Computed values

With hybrid DFT (HSE06), we obtain for Cd_In in bixbyite indium oxide [Ia3̄] (charge +1, spin 1, on the In site with 6 O at a mean 2.19 Å, about C2 symmetry, nucleus: O with 3 In at 2.19 to 2.29 Å and 1 Cd at 2.36 Å, with the most spin, mean of 2 alike) (remark: a lower, rearranged state exists) a principal component of A(¹⁷O) with the smallest absolute value of 29.3 MHz, a ¹⁷O principal hyperfine coupling constant (middle by magnitude) of 29.5 MHz, a largest-magnitude principal value of the ¹⁷O hyperfine tensor of -117 MHz and a core correction A_1c to the ¹⁷O Fermi-contact hyperfine coupling of 42.6 MHz. Calculations on the Si_Hf–Lu_Hf pair in monoclinic hafnium oxide (charge 0, spin 1/2, about C1 symmetry, nucleus: O with 3 Hf at 2.05 to 2.12 Å, 2.72 Å from the atom with the most spin) with hybrid DFT (HSE06) (remark: a lower, rearranged state exists) yield a principal component of A(¹⁷O) with the smallest absolute value of -0.80 MHz, a ¹⁷O principal hyperfine coupling constant (middle by magnitude) of -0.91 MHz, a largest-magnitude principal value of the ¹⁷O hyperfine tensor of -9.06 MHz and a core correction A_1c to the ¹⁷O Fermi-contact hyperfine coupling of 2.09 MHz. With hybrid DFT (HSE06), we obtain for the V_O–La_Zr pair in zirconium silicate [I4₁/amd] (charge 0, spin 1/2, about Cs symmetry, nucleus: O with 1 Si at 1.61 Å, 1 Zr at 2.18 Å and 1 La at 2.31 Å, 5.7 Å from the atom with the most spin) (remark: this charge is never the stable one) a principal component of A(¹⁷O) with the smallest absolute value of -5.31 MHz, a ¹⁷O principal hyperfine coupling constant (middle by magnitude) of -5.33 MHz, a largest-magnitude principal value of the ¹⁷O hyperfine tensor of -7.45 MHz and a core correction A_1c to the ¹⁷O Fermi-contact hyperfine coupling of 0.43 MHz. Calculations on the N_O–F_O pair in corundum (alumina) (charge -1, spin 1/2, about C1 symmetry, nucleus: O with 4 Al at 1.82 to 2.11 Å, 2.11 Å from the atom with the most spin) with hybrid DFT (HSE06) (remark: this charge is never the stable one) yield a principal component of A(¹⁷O) with the smallest absolute value of -84.1 MHz, a ¹⁷O principal hyperfine coupling constant (middle by magnitude) of -84.5 MHz, a largest-magnitude principal value of the ¹⁷O hyperfine tensor of -100 MHz and a core correction A_1c to the ¹⁷O Fermi-contact hyperfine coupling of 2.57 MHz. Calculations on the Ge_Y–Ge_Y pair in cubic yttrium oxide (charge +1, spin 1/2, on the Y site with 6 O at a mean 2.28 Å and the Y site with 6 O at a mean 2.28 Å, about C1 symmetry, nucleus: O with 1 Ge at 1.89 Å and 3 Y at 2.37 to 2.47 Å, 1.89 Å from the atom with the most spin) with hybrid DFT (HSE06) (remark: this charge is never the stable one) yield a principal component of A(¹⁷O) with the smallest absolute value of -46.9 MHz, a ¹⁷O principal hyperfine coupling constant (middle by magnitude) of -46.9 MHz, a largest-magnitude principal value of the ¹⁷O hyperfine tensor of -97.0 MHz and a core correction A_1c to the ¹⁷O Fermi-contact hyperfine coupling of 13.0 MHz. With hybrid DFT (HSE06), we obtain for Cl on O's site next to a vacancy of O in monoclinic ZrO2 [P21/c] (charge 0, spin 1/2, on the O site with 3 Zr at a mean 2.09 Å and the O site with 3 Zr at a mean 2.09 Å, about C1 symmetry, nucleus: O with 4 Zr at 2.14 to 2.27 Å, 3.78 Å from the atom with the most spin) a principal component of A(¹⁷O) with the smallest absolute value of 0.78 MHz, a ¹⁷O principal hyperfine coupling constant (middle by magnitude) of 0.96 MHz, a largest-magnitude principal value of the ¹⁷O hyperfine tensor of -6.39 MHz and a core correction A_1c to the ¹⁷O Fermi-contact hyperfine coupling of 1.55 MHz. Calculations on Sr on Hf's site in HfZrO4 [Pc] (polar orthorhombic phase, Hf and Zr in alternate (001) planes, charge -1, spin 1/2, about C1 symmetry, nucleus: O with 2 Hf at 2.04 to 2.14 Å and 1 Zr at 2.16 Å, 4.56 Å from the atom with the most spin) with hybrid DFT (HSE06) (remark: this charge is never the stable one) yield a principal component of A(¹⁷O) with the smallest absolute value of 0.04 MHz, a ¹⁷O principal hyperfine coupling constant (middle by magnitude) of 0.13 MHz, a largest-magnitude principal value of the ¹⁷O hyperfine tensor of -8.07 MHz and a core correction A_1c to the ¹⁷O Fermi-contact hyperfine coupling of 2.20 MHz. Calculations on the Liᵢ–N_O pair in α-quartz silica [P3₂21] (charge +1, spin 1/2, about C1 symmetry, nucleus: O with 2 Si at 1.59 to 1.62 Å, 2.71 Å from the atom with the most spin) with hybrid DFT (HSE06) yield a principal component of A(¹⁷O) with the smallest absolute value of -1.02 MHz, a ¹⁷O principal hyperfine coupling constant (middle by magnitude) of -1.29 MHz, a largest-magnitude principal value of the ¹⁷O hyperfine tensor of -12.2 MHz and a core correction A_1c to the ¹⁷O Fermi-contact hyperfine coupling of 2.77 MHz. With hybrid DFT (HSE06), we obtain for F on O's site next to Zn on Ga's site in beta-Ga2O3 [C2/m] (charge +1, spin 1/2, on the Ga site with 4 O at a mean 1.84 Å and the O site with 3 Ga at a mean 1.91 Å, about C1 symmetry, nucleus: O with 3 Ga at 1.88 to 2.04 Å, 2.39 Å from the atom with the most spin) a principal component of A(¹⁷O) with the smallest absolute value of -10.9 MHz, a ¹⁷O principal hyperfine coupling constant (middle by magnitude) of -11.0 MHz, a largest-magnitude principal value of the ¹⁷O hyperfine tensor of -147 MHz and a core correction A_1c to the ¹⁷O Fermi-contact hyperfine coupling of 38.8 MHz.